Computed values

| Crystal | Space group | System | Functional | Remark | Result |
|---|---|---|---|---|---|
| Hf3Si | I4/mmm | neutral Va_Hf (site 2 of 2), supercell of 36 atoms, under hafnium-rich conditions | HSE06 | doubtful: it includes the strain energy of another functional's geometry | E_form 1.34 eV |
| AlB8Ta3 | P6/mmm | neutral O_i, supercell size: 48 atoms | r2SCAN+D3(BJ)-ATM | - | DOS within ~0.4 eV of EF 0.219 states/eV per atom |
| In2Ga2PSb3 | P3m1 | (11-20) surface, 6.5 Å film | GGA-PBEsol | - | EA 4.42 eV |
| Al2Ge4La2Sr | Cm | - | r²SCAN | - | avg. NN distance (Sr) 3.084 Å; avg. NN distance (La) 3.148 Å |
| CdMgSSe (11-20) surface | P3m1 | t_film = 10.4 Å | HSE06 | - | computed lowest direct bandgap 3.164 eV |
| BaLa2Te4 | Cmcm | Sb substituting for Te (next to 2 Ba and 2 La), 1 in 16 | r²SCAN | - | total spin magnetic moment of the cell 1 μB; largest local magnetic moment (spin contribution) 0.507 μB |
| Ga2Mg | Fd-3m | - | BLYP | - | DOS within ~0.4 eV of EF 0.447 states/eV per atom |
| PtSi4Ti3 | Pm | Ta_Ti (site 3 of 3), 1/12 substitution | GGA-PBEsol | - | DOS within ~0.4 eV of EF 0.614 states/eV per atom |